First-principles data

1. 4H-SiC (P63mc), Sc on Si's site next to Si on C's site, 4H polytype, charge 0, spin 1/2, on the quasi-cubic site of C and the quasi-cubic site of Si, about C3v symmetry, nucleus: C with 4 Si at 1.87 to 1.90 Å, 3.22 Å from the atom with the most spin, mean of 3 alike: DFT-HSE06 isotropic ¹³C hyperfine coupling constant 12.5 MHz, dipolar part of the ¹³C hyperfine interaction, (A∥ − A_iso)/2 3.41 MHz, integrated spin magnetization in the atom's Voronoi volume 0.033 electrons, local s-channel spin population (PAW-sphere projection) 0.002 electrons, p-orbital spin population in the atom's PAW sphere 0.018 electrons